Simulation summary

formula; symmetry; method; result
Fe2PtO6; Pnnm; r2SCAN+U; "plasma frequency ωp 0.64 eV; root-mean-square Fermi velocity 0.91 ×10⁵ m/s; resistivity–mean free path product (ρλ) 118 ×10⁻¹⁶ Ω m²; lowest Drude plasma frequency 0.38 eV; largest principal plasma frequency 0.83 eV; ρ0λ along the best axis 70.6 ×10⁻¹⁶ Ω m²"
Ba6P2N; P2_1/c; r2SCAN+rVV10; "C11 40.6 GPa; C12 15.1 GPa; C13 16.6 GPa; C22 55.7 GPa; C23 22.5 GPa; C33 33.7 GPa"